Q: What does transition-state theory on optB88-vdW//r²SCAN+rVV10 give for the reaction MoOF4 → MoOF3* + F* (opening one of the surface's Si-O bonds) on SiOCH, modeled as methylated amorphous SiO₂ with 2.8 Si-CH₃ and 1.4 OH per nm² (1.45 nm² supercell, gas pressure 10 Pa) (remark: r2SCAN+rVV10 missed its lab check on sticking probabilities; a higher saddle may lie on the way; one patch of a glass that a learned potential made; the product can fall back, so it assumes a further step that takes 1 s; the slab may have a lower form; with estimated vibrations)?
A: The log10(net TOF / s⁻¹) at 150 °C, without competing reactions is -12.4, the log10(net TOF / s⁻¹) at 250 °C, without competing reactions is -12.7, the log10(net TOF / s⁻¹) at 350 °C, without competing reactions is -12.8 and the log10(net TOF / s⁻¹) at 450 °C, without competing reactions is -13.0.